Computed values

hexagonal Sc4GaC2Pb in P-6m2 by GGA-PBEsol => elastic stiffness constant C33 185.8 GPa, elastic stiffness constant C44 52.92 GPa, ν (Hill average) 0.225, longitudinal wave velocity of the polycrystalline aggregate 5.621 km s⁻¹, transverse elastic wave velocity in the polycrystal 3.350 km s⁻¹, θ_D from the mean sound velocity 424.9 K
tetragonal CuAl3As2S2 in P-4m2, at the lattice parameters of CuAl3As2Se2 by GGA-PBEsol => elastic stiffness constant C33 84.56 GPa, elastic stiffness constant C44 43.90 GPa, ν (Hill average) 0.231, longitudinal wave velocity of the polycrystalline aggregate 5.497 km s⁻¹, transverse elastic wave velocity in the polycrystal 3.253 km s⁻¹, θ_D from the mean sound velocity 382.1 K
hexagonal YAgPb in P6_3/mmc by GGA-PBEsol => elastic stiffness constant C33 76.57 GPa, elastic stiffness constant C44 37.66 GPa, ν (Hill average) 0.291, longitudinal wave velocity of the polycrystalline aggregate 3.536 km s⁻¹, transverse elastic wave velocity in the polycrystal 1.918 km s⁻¹, θ_D from the mean sound velocity 221.4 K
tetragonal CuTi2Sb3 in P-4m2, at the lattice parameters of CuTa2Sb3 by r²SCAN => elastic stiffness constant C33 167.1 GPa, elastic stiffness constant C44 47.38 GPa, ν (Hill average) 0.265, longitudinal wave velocity of the polycrystalline aggregate 4.904 km s⁻¹, transverse elastic wave velocity in the polycrystal 2.772 km s⁻¹, θ_D from the mean sound velocity 340.0 K
tetragonal V3MoC4 in P4/mmm by HSEsol (remark: doubtful) => elastic stiffness constant C33 789.9 GPa
tetragonal CsKOsO4 in I-4, at the lattice parameters of CsRbOsO4 by r²SCAN => elastic stiffness constant C33 16.74 GPa, elastic stiffness constant C44 2.08 GPa, ν (Hill average) 0.362, longitudinal wave velocity of the polycrystalline aggregate 2.183 km s⁻¹, transverse elastic wave velocity in the polycrystal 1.014 km s⁻¹, θ_D from the mean sound velocity 113.5 K
hexagonal TlRbLa2O4 in P-6m2 by GGA-PBEsol => elastic stiffness constant C33 99.88 GPa, elastic stiffness constant C44 16.10 GPa, ν (Hill average) 0.332, longitudinal wave velocity of the polycrystalline aggregate 4.042 km s⁻¹, transverse elastic wave velocity in the polycrystal 2.026 km s⁻¹, θ_D from the mean sound velocity 253.7 K
TaIr3Al2 in P4/mmm by HSE => elastic stiffness constant C33 467.7 GPa, elastic stiffness constant C44 159.7 GPa, ν (Hill average) 0.264, longitudinal wave velocity of the polycrystalline aggregate 5.503 km s⁻¹, transverse elastic wave velocity in the polycrystal 3.116 km s⁻¹, θ_D from the mean sound velocity 427.4 K